r²SCAN run on tetragonal TiAl [P4/mmm], P at a vacancy trap on the Al sublattice, P coordinated by 8 Ti and 4 Al (remark: run without spin, though r2SCAN would give the crystal moments) finished: smallest ħω of the three localized P modes in a rigid host lattice = 21 meV, ħω_2 of P in the frozen host (ω_1 ≤ ω_2 ≤ ω_3) = 21 meV, vibrational quantum hν of P in a rigid host (stiffest of three modes) = 28 meV